DFT results

We ran BEEF-vdW on Tm2In3 (space group P4/m, no. 83) (compare: mixture) and found that its formation energy calculated with the BEEF-vdW functional is -0.367 eV/atom, its BEEF-vdW ensemble standard deviation of the formation energy is 0.084 eV/atom, its uncertainty in the energy above the competing-phase mixture is 14 meV per atom and its share of ensemble functionals that energetically favor it over the mixture of competing phases is 30 %.

When Ru3PdGa4 (space group Pmmm, no. 47) (compare: elements) is calculated with BEEF-vdW, the formation energy calculated with the BEEF-vdW functional is -0.388 eV/atom and the BEEF-vdW ensemble standard deviation of the formation energy is 0.114 eV/atom.